First-principles data

We ran HSE06 on $\mathrm{V_{Ga}}$ (q = 0) in Ir$_7$Ga (Fm$\bar{3}$m) (32-atom cell, Ga-rich) (remark: doubtful: it includes the strain energy of another functional's geometry) and found that its ΔE$_f$ is 3.00 eV. We ran HSE06 on $\mathrm{V_{Te}}$ (q = 0) (site 2 of 3) in Ge$_5$Te$_6$ (C2/m) (33-atom cell, Ge-rich) (remark: doubtful: it includes the strain energy of another functional's geometry) and found that its ΔE$_f$ is -0.01 eV. We ran AM05 on $\mathrm{Ca_{i}}$ (q = 0) in Ca$_4$Mg$_3$ (R$\bar{3}$) (28-atom cell, Ca-rich) (remark: doubtful: it includes the strain energy of another functional's geometry) and found that its ΔE$_f$ is 1.15 eV. We ran LDA on a neutral Cs vacancy (site 2 of 2) in Cs2Na3LiAs2 (Pm) (32-atom cell, from the pure elements) (remark: doubtful: it includes the strain energy of another functional's geometry) and found that its ΔE$_f$ is 2.03 eV. When a neutral Au vacancy in LaAuN (P4/nmm) (24-atom cell, from the pure elements) is calculated with r2SCAN, the ΔE$_f$ is 0.70 eV. When $\mathrm{V_{Ge}}$ (q = 0) in SrCuGe (P6$_3$/mmc) (24-atom cell, from the pure elements) is calculated with HSE06 (remark: doubtful: it includes the strain energy of another functional's geometry), the ΔE$_f$ is 1.38 eV. When $\mathrm{V_{Si}}$ (q = 0) (site 7 of 11) in ordered Ge$_{0.0625}$Si$_{0.9375}$ (Pmm2) (32-atom cell, Ge-rich) is calculated with PBEsol, the ΔE$_f$ is 3.43 eV. When $\mathrm{V_{P}}$ (q = 0) (next to 1 Al, 2 Ga and 1 P) in ordered Ga$_{0.5}$Al$_{0.5}$P (P2$_1$/m) (32-atom cell, from the pure elements) is calculated with LDA (remark: doubtful: it includes the strain energy of another functional's geometry), the ΔE$_f$ is 2.65 eV. We ran optB88-vdW on $\mathrm{V_{O}}$ (q = 0) (next to 3 Mg and 1 Si) in ordered Mg$_2$Sn$_{0.5}$Si$_{0.5}$O$_4$ (C2/m) (28-atom cell, from the pure elements) (remark: doubtful: it includes the strain energy of another functional's geometry) and found that its ΔE$_f$ is 6.76 eV. When a neutral O interstitial in Ag2IrF6 (P-31m) (27-atom cell, from the pure elements) is calculated with r2SCAN (remark: doubtful), the ΔE$_f$ is -0.20 eV. We ran LDA on a neutral Sn interstitial in Na2SnBr4 (Cmmm) (28-atom cell, from the pure elements) (remark: doubtful: it includes the strain energy of another functional's geometry) and found that its ΔE$_f$ is 1.65 eV. When $\mathrm{V_{Ca}}$ (q = 0) in Ca$_2$Pt$_4$NiGe$_3$ (P$\bar{4}$m2) (30-atom cell, from the pure elements) is calculated with LDA (remark: doubtful: it includes the strain energy of another functional's geometry), the ΔE$_f$ is 4.23 eV. We ran r2SCAN+D3(BJ) on a neutral P vacancy (5-fold site) in Ca2ScRh7P3 (I-4m2) (26-atom cell, from the pure elements) and found that its ΔE$_f$ is 4.36 eV. When $\mathrm{As_{Ni}}$ (q = 0) in SrNi$_4$SbAs$_2$ (P4/mmm) (32-atom cell, from the pure elements) is calculated with HSE06 (remark: doubtful: it includes the strain energy of another functional's geometry), the ΔE$_f$ is 0.24 eV. When a neutral O interstitial in Ca6Al2O (C2/m) (36-atom cell, from the pure elements) is calculated with LDA (remark: doubtful: it includes the strain energy of another functional's geometry), the ΔE$_f$ is -6.58 eV. When $\mathrm{V_{Cs}}$ (q = 0) in Cs$_2$LiYI$_6$ (Fm$\bar{3}$m) (40-atom cell, from the pure elements) is calculated with PBEsol, the ΔE$_f$ is 4.17 eV. When $\mathrm{V_{Pd}}$ (q = 0) in RuPt$_4$Pd (P4/mmm) (54-atom cell, from the pure elements) is calculated with HSE06 (remark: doubtful: it includes the strain energy of another functional's geometry), the ΔE$_f$ is 1.17 eV. When $\mathrm{Pd_{Fe}}$ (q = 0) (next to 3 Fe, 8 Ni and 1 Pd) in Fe$_4$PdNi$_7$ (P$\bar{1}$) (24-atom cell, from the pure elements) is calculated with SevenNet-l3i5 (machine-learned potential), the ΔE$_f$ is 0.36 eV. We ran HSE06 on a neutral Y-on-Sc antisite in Y2Sc2Ge2N (I4/mmm) (35-atom cell, from the pure elements) (remark: doubtful: it includes the strain energy of another functional's geometry) and found that its ΔE$_f$ is 0.85 eV. We ran PBEsol on a neutral S interstitial in BaCu3S3 (Pm-3n) (28-atom cell, from the pure elements) and found that its ΔE$_f$ is 0.93 eV. When $\mathrm{Zn_{i}}$ (q = 0) in Ba$_3$Pt$_4$Zn$_7$ (P$\bar{1}$) (28-atom cell, from the pure elements) is calculated with HSE06 (remark: doubtful: it includes the strain energy of another functional's geometry), the ΔE$_f$ is 0.63 eV. When $\mathrm{N_{i}}$ (q = 0) in Ba$_3$Ir$_4$In$_4$ (I$\bar{4}$2m) (33-atom cell, from the pure elements) is calculated with BEEF-vdW (remark: doubtful: it includes the strain energy of another functional's geometry), the ΔE$_f$ is 0.68 eV. When a neutral N vacancy (site 6 of 6) in ScGa2Al3N6 (P3m1) (36-atom cell, from the pure elements) is calculated with AM05 (remark: doubtful: it includes the strain energy of another functional's geometry), the ΔE$_f$ is 4.27 eV. When a neutral Ge vacancy (site 3 of 4) in SnGe4 (C2/m) (30-atom cell, Sn-rich) is calculated with mBEEF (remark: doubtful: it includes the strain energy of another functional's geometry), the ΔE$_f$ is 2.55 eV. When $\mathrm{V_{S}}$ (q = 0) in Sb$_4$Te$_2$S (R$\bar{3}$m) (28-atom cell, from the pure elements) is calculated with r2SCAN+D3(BJ), the ΔE$_f$ is 1.99 eV. When $\mathrm{V_{Nb}}$ (q = 0) (site 2 of 5) in TaNb$_{14}$Mo (P4/mmm) (32-atom cell, from the pure elements) is calculated with r2SCAN, the ΔE$_f$ is 2.53 eV. When $\mathrm{Ca_{Ru}}$ (q = 0) in CaRu$_2$BGe$_2$ (P4/mmm) (24-atom cell, from the pure elements) is calculated with HSE06 (remark: doubtful: it includes the strain energy of another functional's geometry), the ΔE$_f$ is 3.46 eV. When $\mathrm{V_{Y}}$ (q = 0) (12-fold site) in Y$_4$RuIr (C2/c) (24-atom cell, from the pure elements) is calculated with HSE06 (remark: doubtful: it includes the strain energy of another functional's geometry), the ΔE$_f$ is 2.38 eV. We ran PBEsol on $\mathrm{V_{Ca}}$ (q = 0) in Ca$_2$YAu$_3$ (Cmmm) (24-atom cell, from the pure elements) and found that its ΔE$_f$ is 1.67 eV. When $\mathrm{Se_{Te}}$ (q = 0) (site 1 of 2) in ordered NbS$_{0.5}$Se$_{0.5}$Te (P3m1) (24-atom cell, from the pure elements) is calculated with r2SCAN+D3(BJ) (remark: doubtful: the cells may differ in a second way, such as a distortion that only some of them made, so their differences needn't come from the stated change), the ΔE$_f$ is -0.86 eV. When a neutral C vacancy in Na2CS3 (C2/c) (36-atom cell, from the pure elements) is calculated with LDA (remark: doubtful: it includes the strain energy of another functional's geometry), the ΔE$_f$ is -0.30 eV. When $\mathrm{V_{Hg}}$ (q = 0) in CaHg$_2$ (P6/mmm) (36-atom cell, Hg-rich) is calculated with HSE06 (remark: doubtful: it includes the strain energy of another functional's geometry), the ΔE$_f$ is 1.18 eV.